Simulation summary

When wurtzite GaN co-doped with Mg (8.33% of cation sites) and Si (8.33% of cation sites) ((0001) film, εxx = εyy = -2%, single SQS cell (Ga40Mg4Si4N48), lowest unconstrained switching pathway found, 48 f.u. switched) is calculated with DFT-LDA (remark: not checked against measurements), the switching barrier is 115.7 meV per formula unit.
We ran DFT-LDA on Ti-doped polar orthorhombic Hf0.75Zr0.25O2 (Pca2₁) with Ti on 3.12% of cation sites (no applied stress, one quasirandom Hf23Zr8TiO64 supercell, single-domain homogeneous reversal, Pbcm-mediated, O crossing from one side of the cation planes to the other) (remark: not checked against measurements) and found that its switching barrier is 149.0 meV per formula unit, its energy of the reversed state relative to the start, with the dopants left in place is -0.4 meV per formula unit and its spontaneous polarization (half the charge switched along c) is 67.1 μC/cm².
When wurtzite-structure BeO with 25% of its cation sites occupied by Mg (fully relaxed, one Be36Mg12O48 SQS, uniform switching through the layered hexagonal (P6_3/mmc) structure) is calculated with HSE06 on r2SCAN+rVV10 geometries (remark: not checked against measurements), the switching barrier is 228.8 meV per formula unit.
When Ce-doped polar orthorhombic Hf0.5Zr0.5O2 (Pca2₁) with Ce on 6.25% of cation sites ((001) thin film, in-plane biaxial strain +3%, one Hf15Zr15Ce2O64 quasirandom supercell, homogeneous ferroelectric switching along the Pbcm path in which O²⁻ penetrates the cation planes) is calculated with HSE06 on r2SCAN+rVV10 geometries (remark: not checked against measurements), the switching barrier is 204.0 meV per formula unit.
When Gd-substituted polar orthorhombic HfO2 with Gd on 6.25% of cation sites and 1.56% of the O sites vacant to compensate it (biaxially strained (+2%) (111) film, single Hf30Gd2O63 SQS, coherent polarization reversal by exchange of the polar and nonpolar spacer layers) is calculated with r2SCAN+rVV10 (remark: not checked against measurements; another path to the same state is lower), the switching barrier is 70.4 meV per formula unit.
We ran HSE06 on r2SCAN+rVV10 geometries on wurtzite Zn0.67Mg0.33O with S on 2.08% of the anion sites (stress-free, one quasi-random Zn32Mg16O47S cell, lowest unconstrained path found for polarization reversal in 48 formula units) (remark: not checked against measurements; its saddle is one of uniform reversal) and found that its switching barrier is 81.2 meV per formula unit.
We ran r2SCAN meta-GGA on La-substituted polar orthorhombic ZrO2 with La on 6.25% of cation sites and 1.56% of the O sites vacant to compensate it (biaxially strained (-3%) (001) film, single Zr30La2O63 SQS, coherent polarization reversal by exchange of the polar and nonpolar spacer layers) (remark: not checked against measurements) and found that its switching barrier is 48.0 meV per formula unit, its energy of the reversed state relative to the start, with the dopants left in place is 42.6 meV per formula unit and its spontaneous polarization (half the charge switched along c) is 51.5 μC/cm².
When Sr-substituted polar orthorhombic HfO2 with Sr on 6.25% of cation sites and 3.12% of the O sites vacant to compensate it ((111) thin film, in-plane biaxial strain 0%, one Hf30Sr2O62 quasirandom supercell, homogeneous ferroelectric switching along the Pbcm path in which O²⁻ penetrates the cation planes) is calculated with r2SCAN+rVV10 (remark: not checked against measurements), the switching barrier is 145.3 meV per formula unit, the energy of the reversed state relative to the start, with the dopants left in place is 0.0 meV per formula unit, the spontaneous polarization (half the charge switched along c) is 63.2 μC/cm² and the spontaneous polarization (normal to the film) is 36.7 μC/cm².
We ran HSE06 on r2SCAN+rVV10 geometries on Sr-substituted polar orthorhombic Hf0.5Zr0.5O2 with Sr on 3.12% of cation sites and 1.56% of the O sites vacant to compensate it ((111) film, εxx = εyy = -2%, single SQS cell (Zr16Hf15SrO63), lowest unconstrained switching pathway found, 32 f.u. switched) (remark: not checked against measurements) and found that its switching barrier is 29.6 meV per formula unit.
When polar orthorhombic (Pca21) Hf0.5Zr0.5O2 with Sc on 12.5% of the cation sites and compensating vacancies on 3.12% of the O sites ((001) film at +2% biaxial strain, one quasi-random Hf14Zr14Sc4O62 cell, uniform polarization reversal with the polar and spacer layers swapping roles) is calculated with r2SCAN+rVV10 (remark: not checked against measurements), the switching barrier is 29.1 meV per formula unit, the energy of the reversed state relative to the start, with the dopants left in place is 17.4 meV per formula unit and the spontaneous polarization (half the charge switched along c) is 37.3 μC/cm².